Computed values

r²SCAN+rVV10 gives CaO (100) (Fm-3m) on top of La2O2Se (0001) (P-3m1) a work of separation W_sep of 1.05 J/m², a shortest nearest-neighbor distance across the interface of 2.33 Å and an interface dipole barrier of -0.729 eV.
r²SCAN+rVV10 with HSE06 band edges gives Fm-3m KF(100) on P43212 SiO2(101), fit 2 a valence-band offset (KF minus SiO2) of 1.33 eV and a conduction-band offset (KF minus SiO2) of 2.14 eV.
r²SCAN+rVV10 predicts that TiGe2 (111) (Fddd) on top of CaO (100) (Fm-3m) has a shortest nearest-neighbor distance across the interface of 2.03 Å and an interface dipole barrier of 1.78 eV.
r²SCAN+rVV10 with HSE06 band edges predicts that Bi2O2Se (101) (I4/mmm)/Ag2ZnSiS4 (010) (Pc) has a valence-band offset (Bi2O2Se minus Ag2ZnSiS4) of 0.309 eV and a conduction-band offset (Bi2O2Se minus Ag2ZnSiS4) of -1.72 eV.
r²SCAN+rVV10 gives TiSe2 (0001) (P-3m1) on top of MnIr (110) (P4/mmm) a work of separation W_sep of 1.74 J/m², a shortest nearest-neighbor distance across the interface of 2.42 Å and a CPD of 0.775 eV.
r²SCAN+rVV10 gives MnPd (001) (P4/mmm) on top of Li (100) (Im-3m) a work of separation W_sep of 2.52 J/m², a shortest nearest-neighbor distance across the interface of 2.53 Å and a CPD of 1.60 eV.
HSE06+SOC predicts that Zn0.5Cd0.5Te/MgSe0.625Te0.375 on GaSb(110) has a conduction-band offset (MgSe0.625Te0.375 minus Zn0.5Cd0.5Te) of 0.160 eV, a valence-band offset (Zn0.5Cd0.5Te minus MgSe0.625Te0.375) of 1.14 eV, a calculated bandgap of Zn0.5Cd0.5Te of 1.54 eV and a calculated bandgap of MgSe0.625Te0.375 of 2.84 eV.
r²SCAN+rVV10 with HSE06 band edges predicts that SiO2 (001) (P41212)/AlN (10-10) (P63mc) has a valence-band offset (SiO2 minus AlN) of -1.61 eV and a conduction-band offset (SiO2 minus AlN) of 0.306 eV.